compound  space group  theory  mean atomic volume [Å^3/atom]
tetragonal ordered Hf2.5Zr0.5Co2  P4/mmm  r2SCAN  17.2
Ti3CAs  Cmcm  r2SCAN  13.7